According to PET-MAD-S 1.6 (machine-learned potential), KAgH$_{3}$ (space group I4/mmm) has an elastic constant C11 of 57.58 GPa, an elastic constant C12 of 9.64 GPa, an elastic constant C13 of 6.14 GPa, an elastic constant C33 of 51.08 GPa, an elastic constant C44 of 24.11 GPa and a highest zone-centre vibration of the computed cell of 1519 cm⁻¹.